Simulation summary

Within r2SCAN+rVV10, the (010) surface plane of Ag2HgSiTeS3 [Cm, #8] is found to have a γ_surf of 0.46 J/m². Within r2SCAN+rVV10, Pr4AsSe3 [I4/mmm, #139] is found to have an E_f of -2.08 eV/atom.